According to r2SCAN on r2SCAN+rVV10 geometries, a C atom (in C6H18N3Sn; bonded to 3 H and N; one of 6 alike) of the adsorbed product of the step O-H* + Sn(NMe2)4 → O-Sn(NMe2)3* + HNMe2 on α-cristobalite SiO2(101) with 4.9 single silanols per nm² (coverage 0.61 per nm²) (remark: the product may have lower forms) has a Bader charge on C in the ground state of 0.33 e, a Bader charge of C with the core hole (hole charge included) of -0.77 e, an extra electrons in the adsorbate's Bader volumes with the core hole relative to the ground state (overestimate of charge transfer) of 0.08 and an initial-state ΔBE(C 1s) range across like atoms (max − min) of 0.44 eV.

At the PW6B95-D3(BJ)//ωB97X-D3(BJ) level, the gas-phase ligand exchange CuI + SiH3N(CH3)2 → Cu(N(CH3)2) + SiH3I (remark: not checked against measurements) shows an enthalpy of reaction at 298 K of 162.6 kJ/mol.

At the PBE0-D3(BJ)//ωB97X-D3(BJ) level, gaseous SnF2Br2 (name: dibromodifluorotin) (remark: not checked against measurements) shows an IE_v of 11.31 eV, an adiabatic ionization energy of 10.95 eV, an EA_v of 1.54 eV, an adiabatic EA of 2.69 eV and an anion VDE of 3.74 eV.

At the DFT (LDA) level, rutile-phase TiO2 with 1 substitutional Hf on the Ti sublattice per 8-formula-unit supercell ((001) layer biaxially strained by 0%, C2/m space group) (remark: not checked against measurements) shows an E(strained) − E(stress-free) of 0.0 meV per formula unit and an average in-plane stress (tensile positive) of 0.0 GPa.

At the rev-vdW-DF2 level, the elementary step *RhCl(PF3)2 + *AlH2 → *Rh(PF3)2 + *AlH2Cl on the Rh(111) surface (remark: this method puts whole depositions too far uphill; a bond is so stretched that an adsorbate may be little more than its pieces) shows a ΔE_r (each adsorbed species calculated separately) of -0.67 eV.

According to RPBE on r2SCAN geometries, one impact of a neutral 5 eV Cl atom on bare Si(100), with buckled dimers (p(2×2)) (incident along the normal, aimed at a point 0.1 Å from the highest Si atom, on a line that passes 0.10 Å from Si at the top and 1.82 Å from Si 1.4 Å below the top, slab at 0 K) (remark: not checked against measurements; one trajectory, not a mean) has a lasting energy change (of the relaxed slab holding the Cl and whatever left it, at rest, over the untouched slab and the free projectile) of -3.31 eV.

At the transition-state theory on r2SCAN+rVV10 level, MoCl5 adsorbed on a full inhibitor layer of thiophene (bound by thiophene → C4H4S*; 2.7 per nm²) on clean W(110) surface (1.48 nm² supercell) (remark: not checked against measurements; the adsorbed precursor is ionized, so this holds only at about one per cell; with estimated vibrations) shows an Arrhenius activation energy of molecular desorption at 400 °C of 1.79 eV, a log10 of the prefactor of molecular desorption in s⁻¹ at 400 °C of 16.8, a log10 of the molecular desorption rate constant in s⁻¹ at 250 °C of -0.4, a log10 of the molecular desorption rate constant in s⁻¹ at 400 °C of 3.5 and a log10 of the molecular desorption rate constant in s⁻¹ at 550 °C of 5.9.

According to rev-vdW-DF2, scission of surface-bound Hf(NH)Cl3 into surface-bound HfCl3 and NH on the Hf/N termination of HfN(100) (remark: this method puts whole depositions too far uphill; the program warned about an electronic state) has a ΔE_r (each adsorbed species calculated separately) of 2.31 eV.